formula & symmetry & method & remark & ΔH_mix relative to In2Ga3As5 (C2) and In2Ga3N5 (C2) [meV/atom] \\
\hline
In2Ga3As3N2 & C2 & GGA-PBE & doubtful: it includes the strain energy of another functional's geometry & 116.0 \\